First-principles data

* Ba$_3$FeSn$_2$O$_9$ in No. 164, P = 5 GPa: MS1 volume 13 A^3/atom